Calculated properties

| formula | symmetry | case | functional | remark | result | observed |
|---|---|---|---|---|---|---|
| B2 LaMg | Pm-3m, no. 221 | +1% (110) biaxial strain, out-of-plane dimension fixed | PET-OMAD-S (machine-learned potential) | - | frequency of the lowest Γ-point optical mode (negative values denote imaginary frequencies) 183.8 cm^-1 | - |
| Ni3Fe | Pmmn | - | r²SCAN | doubtful: it includes the strain energy of another functional's geometry | energy relative to the R-3m phase -83.56 meV/atom | - |
| ZrGeSi$_{2}$O$_{8}$ | C2, no. 5 | - | MACE-MPA-0 (machine-learned potential) | - | formation energy -2.71 eV per atom | - |
| h-boron nitride | P6$_{3}$/mmc, no. 194 | biaxially strained by +2% in the (0001) plane | rSCAN | - | computed energy gap 3.94 eV | unstrained BN (hexagonal, P63/mmc): band gap 5.96 eV (quasi-direct) |
| SrSiAs | R3 | - | PET-OMAD-S (machine-learned potential) | - | formation energy -0.49 eV per atom | - |
| platinum(IV) selenide (PtSe$_{2}$) | - | 2D form, +1.5% equibiaxial in-plane strain | GGA-PBE | - | strain energy 5.025 meV/atom; mean in-plane 2D stress (positive = tensile) 1.263 N/m | - |
| potassium fluoride (KF) | Fm-3m, no. 225 | +2% [001] uniaxial strain, lateral dimensions fixed | revPBE+D3(BJ) | - | effective mass of electrons 0.56 m_e | - |
| MgZnGe2O6 | R3 | +2.4% uniaxial strain along [11-20], other dimensions held | LDA | - | effective mass of electrons 0.26 m_e | - |
| Sn$_{2}$CO$_{2}$ | - | 2D form, +3% equibiaxial in-plane strain | GGA-PBEsol | doubtful | strain energy 13.66 meV/atom | - |
| TiAgAl$_{2}$ | P4/mmm, no. 123 | at 3 GPa | SevenNet-0 (machine-learned potential) | - | frequency of the lowest Γ-point optical mode (negative values denote imaginary frequencies) 99.88 cm^-1 | - |
| TaWCo | P3m1, no. 156 | - | PET-OMat-S (machine-learned potential) | - | elastic stiffness c11 275.2 GPa; elastic stiffness c12 256.9 GPa; elastic stiffness c13 141.9 GPa; elastic stiffness c33 381.4 GPa; elastic stiffness c44 -238.7 GPa | - |
| CoCuNi | P3m1, no. 156 | - | MACE-MPA-0 (machine-learned potential) | without LO-TO splitting | highest optical phonon frequency at Γ 245 cm^-1 | - |
| ordered Hf$_{0.25}$Zr$_{0.75}$O$_{2}$ | P-4m2, no. 115 | biaxially strained by -2.4% in the (001) plane | GGA-PBE | doubtful | hole effective mass (harmonic mean over directions) 1.207 m_e | - |
| CuNi$_{7}$C$_{2}$ | P4/mmm, no. 123 | - | PET-OMat-S (machine-learned potential) | - | Hill shear modulus 64.75 GPa; Young's modulus (Voigt–Reuss–Hill average) 175.3 GPa; elastic stiffness c11 296.4 GPa; elastic stiffness c12 204.5 GPa; elastic stiffness c13 114.3 GPa; elastic stiffness c33 340.3 GPa | - |
| ordered HgSe$_{0.5}$Te$_{0.5}$ | R3m, no. 160 | +2% axial strain in the [0001] direction | GGA-PBE | - | strain energy 1.986 meV/atom; uniaxial stress (tension positive) 1.014 GPa | - |
| CdZn$_{2}$Te$_{3}$ | P3m1, no. 156 | - | r²SCAN | - | atomic volume 30.7 Å3/atom | - |
| Ti5CN4 | R-3m | - | r²SCAN | - | computed energy gap 0.00 eV | - |
| TiCrCo$_{2}$B$_{2}$ | P-62m, no. 189 | - | GGA-PBE | - | atomic volume 9.7 Å3/atom | - |
| AuCdGe8 | Cmmm | - | GGA-PBE | doubtful | density of states within about 0.2 eV of the Fermi energy 0.380 states/eV per atom | - |
| HfZrSe4 | I-4m2 | - | MACE-MPA-0 (machine-learned potential) | - | atomic volume 27.5 Å3/atom | - |
| Cd$_{4}$SiS$_{6}$ | Cc, no. 9 | - | GGA-PBEsol | - | distance from silicon to the closest atom in its first coordination shell 2.114 angstrom; longest Si–neighbour distance in the first coordination sphere 2.141 angstrom | - |
| CaPbTi$_{2}$O$_{6}$ | Pmm2, no. 25 | - | PBE+U | doubtful: it relaxed to a cell whose proportions differ from the given one's by over 8% | hole effective mass (harmonic mean over directions) 1.545 m_e | - |
| TeSe$_{2}$ | P4$_{3}$2$_{1}$2, no. 96 | biaxially strained by +2% in the (110) plane | GGA-PBE | - | strain energy 1.883 meV/atom; average of the two in-plane principal stresses (tension taken as positive) 0.629 GPa; hole effective mass (harmonic mean over directions) 0.510 m_e | - |
| SrFe$_{2}$HfO$_{6}$ | R32, no. 155 | - | PET-OMat-S (machine-learned potential) | not the ground state | frequency of the lowest Γ-point optical mode (negative values denote imaginary frequencies) -229.1 cm^-1 | - |